Calculated properties

Formula & Space group & Case & Method & Remark & Result \\
\hline
intermetallic MgIr8 & - & (110) slab, ~12 Å thick ({100} of the parent cubic lattice), outermost Ir replaced by Co & HISS & - & density of electronic states g(E) within roughly 0.2 eV on either side of the Fermi level 0.249 states/eV per atom; near-E_F spin polarization 21.45 %; highest spin moment of any atom 2.433 Bohr magnetons \\
intermetallic BaPtPdAl2 & Cmme, No. 67 & (110) surface, thickness t = 6.7 Å & PBEsol & doubtful & density of electronic states g(E) within roughly 0.2 eV on either side of the Fermi level 0.504 states/eV per atom \\
intermetallic NbRhCoGa & F-43m, No. 216 & (110) surface, thickness t = 10.7 Å & HSE06 & - & density of electronic states g(E) within roughly 0.2 eV on either side of the Fermi level 0.190 states/eV per atom; near-E_F spin polarization 19.98 %; highest spin moment of any atom 1.794 Bohr magnetons \\
HfNbPd & P4/nmm & - & r2SCAN+D3(BJ)-ATM+SOC & - & density of electronic states g(E) within roughly 0.2 eV on either side of the Fermi level 0.726 states/eV per atom \\